Calculated properties

Formula  System  Functional  Remark  Result
OH-terminated α-quartz SiO₂(0001) (geminal silanols, 9.7 OH/nm²)  etch step (*O)2SiF2 + Cl2(g) → (*O)SiClF2 + *OCl (Cl2 breaking the Si-O back bond), 1.44 nm² slab model  HSE06-D3(BJ)//r2SCAN+rVV10 with a ωB97M-V cluster correction  r2SCAN+rVV10 missed its lab check on barriers; a lower path may exist  energy barrier from the adsorbed reactants to the transition state 3.37 eV; energy of the transition state with respect to the infinitely separated reactants 3.05 eV; overall barrier height (largest energy of any state relative to any preceding state) 3.37 eV
H-terminated Si(111) except at the reaction site  reaction Si2H6(g) → Si2H5* + H* (dissociative adsorption) at two neighbouring top atoms (bare Si and bare Si), lateral cell area of 1.15 nm²  r2SCAN+rVV10  this method missed its lab check on barriers; the saddle may be that of another motion  activation barrier from the adsorbed state 0.07 eV; ETS − E(separated reactants) -0.21 eV; backward reaction barrier 2.40 eV; energetic span δE, max(Ej − Ei) with state j after state i 0.07 eV